Computed values

With r2SCAN+rVV10 with HSE06 band edges, we obtain for Nb on Zr's site in ZrMo2O8 (C2/m) (in the growth that favours it most) a defect formation energy of the +1 charge state for EF at the valence band edge of -2.74 eV, a defect formation energy of the 0 charge state for EF at the valence band edge of 0.62 eV and a defect formation energy of the -1 charge state for EF at the valence band edge of 4.88 eV. With r2SCAN + spin-orbit coupling, we obtain for YCrCl6 (C2) a m_orb(Cr) for M ∥ [0.27 0 1] of -0.016 μ_B. Calculations on antisite O on the F sublattice (O_F) in NaY(PO4)F (C2/m) with r2SCAN with HSE06 band edges (remark: further charges may be stable) yield a zero-phonon transition energy for electron capture by the q = 0 defect of 5.22 eV, a lattice relaxation energy for electron capture by the 0 charge state of 1.59 eV, a mean phonon energy Eph for capture of an electron by the 0 charge state of 49 meV, an emission peak energy for radiative electron capture in charge state 0 of 3.63 eV and a photoluminescence linewidth at 300 K for recombination of a conduction-band electron with the defect in charge state 0 of 0.76 eV. Calculations on the 197Au Mössbauer spectrum of Ba3Au2In4 (C2/m) with r2SCAN yield a Mössbauer quadrupole splitting of gold of 4.11 mm/s, a principal EFG component Vzz at the Au site of 38.6 ×10²¹ V/m² and an asymmetry parameter η of the Au EFG tensor of 0.13. Calculations on sodalite-type Ca4Al6O13 (absolute temperature 300 K) with r2SCAN yield a four-phonon percentage of the total scattering rate of heat-carrying phonons of 6 and a wave-like tunneling share of κL in percent of 7. With r2SCAN + spin-orbit coupling, we obtain for Ti2Ta2Co (I4/mmm) a magnetocrystalline anisotropy constant of -0.29 MJ/m³ and an E_MAE of -0.14 meV per magnetic atom. With r2SCAN, we obtain for Rh4AuGa3 (P4/mmm) a principal EFG component Vzz at the Au site of -0.88 ×10²¹ V/m², an asymmetry parameter η of the Au EFG tensor of 0.00, an unsigned quadrupole coupling constant (QCC) of Au of 11.7 MHz and a highest ν_NQR(Au) of 5.84 MHz. With r2SCAN + spin-orbit coupling, we obtain for ReP3 (Pnma) (remark: The undoped crystal's own electrons and holes change the coefficient by 10 μV/K or more up to 10¹⁸ per cm³ at 300 K, up to 10²⁰ at 600 K and up to 10²⁰ at 900 K, and the second set's often at heavier doping and lower temperature too. Those values, of which some even have their sign reversed, hang on the gap, and on giving electrons and holes the same relaxation time. r2SCAN usually makes a gap too narrow. HSE06 gives these bands a gap of 0.39 eV) a thermopower S (undoped, a direction, 300 K) of 5 μV/K, a thermopower S (undoped, a direction, 600 K) of 8 μV/K and a Sb (undoped, 300 K) of -28 μV/K.